Task: estimate the PBE+D3(BJ) result for orthorhombic Sb₄Se₃Te₃ (Pmn2₁).
Answer: bulk modulus K 32 GPa

Task: estimate the SevenNet-0 (machine-learned potential) result for MgCd5O6 (P31m).
Answer: heat of formation -1.3 eV/atom